Computed values

Formula & Symmetry & Method & Absorption length at 30.4 nm (TDDFT) [nm] & Absorption length at 58.4 nm (TDDFT) [nm] & R(30.4 nm) from TDDFT [%] & R(58.4 nm) from TDDFT [%] \\
\hline
Mn3Ir & P63/mmc & r²SCAN & 20.6 & 6.6 & 0.59 & 14.9 \\
TiVC2 & R-3m & r²SCAN & 15.0 & 5.5 & 0.85 & 26.3 \\
ScWC$_2$ & No. 166 & r²SCAN & 10.3 & 6.4 & 2.65 & 29.7 \\
LiNbIr6 & Fm-3m & r²SCAN & 10.7 & 4.3 & 2.81 & 29.6 \\
Al3BS6 & P21 & r²SCAN & 284.3 & 17.4 & 0.30 & 13.6 \\